Computed values

reaction of adsorbed MoO2(NH3)Br to form adsorbed MoO2(HBr)(NH2) at the molybdenum/nitrogen-terminated (001) face of beta-phase Mo2N by harmonic transition-state theory on r2SCAN+rVV10//rev-vdW-DF2 (remark: the same calculation in rev-vdW-DF2 missed its lab check on barriers; only an estimate, as no saddle converged) -> log₁₀ of the forward rate constant kf (s⁻¹) at 200 °C -28.8, log₁₀ of the forward rate constant kf (s⁻¹) at 300 °C -21.3, log₁₀ of the forward rate constant kf (s⁻¹) at 400 °C -16.0, log10 kb(300 °C) in s⁻¹, backward reaction -8.9
a free-standing (11-20) film of 6 cation layers cut from α (corundum, R-3c) Al2O3, indexed on a 4.8 × 4.8 × 13.0 Å cell, with 2 NH3 taken up on each face per 36 Å² cell by one-shot HSE06 on r2SCAN+rVV10 orbitals and geometries (remark: not checked against measurements; sensitive to the arrangement of H; the k-mesh can miss a band edge) -> ionization energy averaged over both surfaces 5.78 eV
amorphous In-Ga-Zn-O (In:Ga:Zn = 1:3:2), In atom (bonded to 5 O; 3.96 Å from the defect) at an O vacancy holding one H (charge -1; as H on metal; the missing O was bonded to 2 In, 1 Ga and 1 Zn; nearest metals Ga at 1.8 Å, In at 1.9 Å, Zn at 2.6 Å, In at 3.0 Å and Ga at 3.6 Å) by r²SCAN (remark: not checked against measurements; a learned potential made the glass; it may ionize in a larger cell; metals trap two of the electrons, and in HSE06 such forms are almost never as stable as charge +1; without the cell's charged background, about 0.2 eV higher per unit of positive charge; with the core hole its sign may differ) -> In 1s binding energy shift in the initial-state approximation, relative to the In mean in the pristine film 0.26 eV, initial-state In 1s core-level binding energy shift relative to the same atom in the defect-free structure 0.30 eV
gaseous Si(SiH3)3, name: tris(silyl)silicon by ωB97M-V without VV10//ωB97X-D3(BJ) -> molecular dipole moment 0.09 D
Be2Re (No. 194) by LAK (remark: not checked against measurements) -> ρλ along the a axis at constant λ 11.0 ×10⁻¹⁶ Ω m², c-axis ρ₀λ figure of merit in the constant-mean-free-path approximation 7.47 ×10⁻¹⁶ Ω m², directionally averaged resistivity–mean free path product, constant-λ approximation 9.49 ×10⁻¹⁶ Ω m²
gas-phase reaction Sn(NMe2)2 → Sn(NMe2) + NMe2 by a collision-limit estimate on ωB97M-V//PBE0-D3(BJ) (remark: not checked against measurements) -> log10 of an upper bound on the high-pressure rate constant in s⁻¹ at 200 °C -7.8, log10 of an upper bound on the high-pressure rate constant in s⁻¹ at 300 °C -3.1, log10 of an upper bound on the high-pressure rate constant in s⁻¹ at 400 °C 0.2
BN (No. 216), B interstitial (B_i), q = 0, S = 1/2, approximately C_2v symmetry by DD-PBE0 on HSE06 geometries -> total net spin on boron atoms 0.41 electrons, total net spin on nitrogen atoms 0.59 electrons
δ-ZnCl2(100), reaction Zn* + 2 Cl* + CH4(g) → Zn vacancy + ZnCl(CH3)(g) + HCl(g) at a top Zn atom (originally bonded to 4 Cl), 1.82 nm² cell by HSE06-D3(BJ)//r2SCAN+rVV10 (remark: r2SCAN+rVV10 missed its lab check on which materials etch) -> overall reaction energy per atom removed 3.98 eV
Al8Mo3 (C2/m), 0.2 at.% excess Al, cell with β = 101° by RPBE + dilute-defect thermodynamics (remark: the same calculation in r2SCAN missed its lab check on diffusion in compounds) -> Ea^eff (V_Al, a axis, 300 °C), formation + migration 3.44 eV, Ea,eff(Al_i, ∥a, 300 °C), formation plus migration 4.35 eV
aqueous Si–N hydrolysis of the Si(OH)3-NHSiF3 cluster model of SiN_x with water as the attacking species, microsolvated by 3 additional waters, in pure water, associative channel by B3LYP-D4/C-PCM (remark: this method missed its lab check; ωB97M-V's Si-N barriers are far below those from measured etch rates) -> G(top) − G(bottom) at 25 °C for the two points that set the ωB97M-V barrier 89.9 kJ/mol
an extra Cu atom in phosphosilicate glass with one P to eight Si, Fermi level at mid-gap by r²SCAN (remark: not checked against measurements; the glass is a bond-switching model) -> lowest-energy charge state 1 e
ZnGaInO4 (No. 10), Co replacing Ga (Co_Ga), Ga and Zn ordered in rows, charge 0, spin 2, about Cs symmetry, nucleus: O with 1 Co at 1.87 Å, 1 Ga at 1.89 Å and 1 Zn at 2.01 Å, 1.87 Å from the atom with the most spin, mean of 2 alike by DD-PBE0 on HSE06 geometries -> ¹⁷O isotropic hyperfine coupling constant -16.6 MHz, ¹⁷O anisotropic HFCC A_aniso (A∥ = A_iso + 2A_aniso) -3.33 MHz, nuclear quadrupole coupling constant of ¹⁷O 4.58 MHz, Voronoi atomic spin population ρ 0.190 electrons
adsorbed H atom on Si-precovered Ir(111), Si precoverage 7.8 × 10¹⁴ cm⁻², supercell area of 1.03 nm² by rev-vdW-DF2 -> net adsorbate charge (Bader partitioning of the electron density) -0.61 e, work function change upon adsorption, ΔΦ -0.12 eV, highest unscaled harmonic adsorbate frequency ω_max 2086 cm⁻¹
a single Pt adatom on W(110) by RPBE (remark: the same calculation in r2SCAN+rVV10 missed its lab check on metal adatoms) -> adsorption energy relative to the free atom (negative = bound) -5.943 eV
Si(100)-(2×1), with one H on each dimer atom, F atom (bonded to Ta; F-Ta 1.87 Å; one of 4 alike) of intact adsorbed TaF5, coverage 0.85 per nm² by r2SCAN+rVV10 -> height relative to the topmost heavy atom of the surface before adsorption 3.4 Å
interstitial Ru atom in a-SiC:H with 42% H, in charge state +2, EF = (E_VBM + E_CBM)/2, averaged over the most favourable site per cell by r²SCAN (remark: not checked against measurements; the glass is a bond-switching model) -> solution energy with respect to elemental bulk Ru 4.13 eV, solution energy relative to a free Ru atom -2.14 eV
4H-SiC, N interstitial (N_i), spin magnetic moments of 0 and 1 μB in charge states +1 and 0, respectively by HSE06 + one-dimensional multiphonon theory (remark: depends on where the coupling is taken; such values missed their lab check badly, and real capture can be far faster) -> hole trapping cross-section at 300 K, direct multiphonon mechanism, trap charge 0 before capture 1.4e-16 cm², hole trapping cross-section at 150 K, direct multiphonon mechanism, trap charge 0 before capture 1.8e-16 cm², hole trapping cross-section at 450 K, direct multiphonon mechanism, trap charge 0 before capture 1.5e-16 cm², nonradiative hole capture coefficient at 300 K, direct multiphonon emission, for a centre initially in charge state 0 1.3e-09 cm³/s, activation energy of the hole capture cross section near 300 K for charge state 0 0.00 eV
N on O's site in a stack of orthorhombic Hf0.5Zr0.5O2 between W(001) electrodes, 1.9 Å from the electrode's outer plane at interface 1, at a site bonded to 2 Hf + 1 W, 7.5×10¹³ per cm² by LAK (remark: one site in one model; only its sign was checked against measurements) -> electron barrier shift (positive for an increase in effective work function) 0.07 eV
Pd at the Cu(111)/TaN(0001) coincidence interface with Ta-terminated WC-type TaN, 0.66 nm² of interface per solute atom, surface cell ratio 4:3, relative rotation 30°, residual TaN strain -0.6% / -0.6% by r²SCAN (remark: this method missed its lab check; an idealized interface, with no sites tried inside the TaN; the host has moments that may be an artifact; the conductor would break within itself first) -> change in Griffith work of interfacial separation per solute atom (Rice-Wang, negative if embrittling), solute on the copper fracture surface -0.01 eV, W_sep(segregated) − W_sep(clean), solute on the Cu free surface 0.00 J/m2
Re(0001) with 8.6 O per nm² on its terrace, etch step *ReO + *O → ReO2(g) (the Re is an adatom, and takes O from the terrace), 1.05 nm² cell by rev-vdW-DF2//r2SCAN+rVV10 (remark: not checked against measurements) -> barrier height 0.86 eV
gas-phase ion-pair formation e⁻ + HfCpF3 → HfF3⁺ + Cp⁻ + e⁻ by PBE0-D3(BJ)//ωB97X-D3(BJ) (remark: not checked against measurements) -> minimum energy thermochemically required for the reaction at 0 K 10.58 eV
Sn-doped m-ZrO2 (P21/c), 18.8 cat% Sn, 0 GPa, Zr26Sn6O64 quasirandom supercell, single configuration by r²SCAN -> average clamped static dielectric constant 20.1, smallest principal component of the clamped static dielectric tensor 15.9, median principal value of the static relative permittivity tensor, constant strain 20.5, highest principal static k value at fixed strain 23.8
substrate-free Hf0.5Zr0.5O2 film with a thickness of 6 cation layers, cut parallel to the (001) plane of the polar Pca21 crystal, polar axis c, Hf and Zr in alternate planes, with 1 × (O replaced by N on the positive face and O replaced by F on the negative face) per 26 Å² cell by r2SCAN+rVV10 (remark: not checked against measurements) -> d_1,2 (cation layers numbered from the P+ surface) 2.205 Å, d_2,3 (cation layers numbered from the P+ surface) 2.569 Å, d_3,4 (cation layers numbered from the P+ surface) 2.509 Å, d_4,5 (cation layers numbered from the P+ surface) 2.543 Å, d_5,6 (cation layers numbered from the P+ surface) 2.504 Å
CaTiO3 crystallized in a perovskite lattice, P21/m phase in a (001) film epitaxially constrained to the SrVO3 lattice, pseudocubic setting with a ≤ b by PBEsol on r2SCAN+rVV10 geometries (remark: this method missed its lab check) -> optical relative permittivity parallel to a 6.29, bb component of the electronic dielectric tensor 6.29, high-frequency dielectric constant along c 6.29
NH2/NH-terminated amorphous Si3N4 (4.3 NH2/nm², 4.3 NH/nm²), reaction NH2* + ethanedithiol → C2H5S2* + NH3 (ethanedithiol = 1,2-ethanedithiol), surface cell area 1.16 nm² by HSE06-D3(BJ)//r2SCAN+rVV10 (remark: r2SCAN+rVV10 missed its lab check on barriers; a higher saddle may lie on the way; its edge-sharing tetrahedra may be unusually reactive; one patch of a glass that a learned potential made; the saddle covers only part of the step; the slab has a lower form) -> activation barrier from the adsorbed state 0.91 eV, TS energy relative to separated reactants -0.01 eV
adsorbed CH3I on Rh(111) by RPBE//rev-vdW-DF2 (remark: the same calculation in rev-vdW-DF2 missed its lab check on binding energies) -> adsorption Gibbs free energy ΔG_ads(T, p) at T = 200 °C and p = 10 Pa, harmonic approximation 0.79 eV, adsorption Gibbs free energy ΔG_ads(T, p) at T = 300 °C and p = 10 Pa, harmonic approximation 1.01 eV, adsorption Gibbs free energy ΔG_ads(T, p) at T = 400 °C and p = 10 Pa, harmonic approximation 1.22 eV
Rh–Pb pair (neutral atoms, isolated), lowest state found, E(AB) − E(A) − E(B) by scalar-relativistic PBE0 (remark: not checked against measurements) -> interaction energy at a separation of 0.9 Å 484.3 eV, interaction energy at a separation of 1 Å 307.2 eV
gas-phase ligand-exchange reaction Zn(C2H5)2 + Si2H6 → ZnH(C2H5) + CH3CH2SiH2SiH3 by transition-state theory with Eckart tunneling on ωB97M-V//ωB97X-D3(BJ) (remark: not checked against measurements) -> log10 of the bimolecular rate constant in cm³/(molecule·s) at 100 °C (high-pressure limit) -32.9, log10 of the bimolecular rate constant in cm³/(molecule·s) at 200 °C (high-pressure limit) -29.2, log10 of the bimolecular rate constant in cm³/(molecule·s) at 300 °C (high-pressure limit) -26.7, log10 of the bimolecular rate constant in cm³/(molecule·s) at 400 °C (high-pressure limit) -25.0
bare (10-10) face of GaN, Si atom (in ClH2Si; bonded to 2 H and Cl, and to N of the surface) of reacted SiH2Cl2 (split into ClH2Si (on Ga and N) and Cl (on Ga)), coverage = 1.01/nm2 by PBEsol ΔSCF on r2SCAN+rVV10 geometries (remark: not checked against measurements; other products may be lower) -> EB(Si 2p3/2) − EB(Si 2p3/2, Si bonded to 2 H and 2 Cl in SiH2Cl2 gas) -2.03 eV
gas-phase oxidative-addition pathway from CuI + H2 to CuH2I by CCSD(T)//ωB97X-D3(BJ) (remark: the same calculation in ωB97M-V missed its lab check on transition metals' reaction enthalpies; a large T1 diagnostic; a species has a lower, rearranged form; the path may end in a higher isomer of the product; a species is a high-lying triplet, not what would really form) -> ΔH of reaction at 298 K 266.8 kJ/mol
single Au atom on free-standing monolayer 1H-MoS2 with one S of the top layer substituted by O, adatom binding site reached from the lower side by r2SCAN+rVV10 (remark: this method missed its lab check) -> atom height above the monolayer mid-plane -3.83 Å
thermal ALD of Mo on Mo(110) from Mo(C6H6)(CO)3, then (CH3)2NNH2, doses: 10 Pa for 2 s then 100 Pa for 10 s, with 5 s purges by a mean-field microkinetic model on RPBE//rev-vdW-DF2 (worse than guessing on published processes) (remark: this model missed its lab check; the model has no sink for the precursor's carbon, so any that stays limits growth; self-limited growth, with solid C favoured; growth that counts as self-limited may still rise with the dose) -> net Mo gain per ALD cycle at a substrate temperature of 200 °C 12 atoms/nm²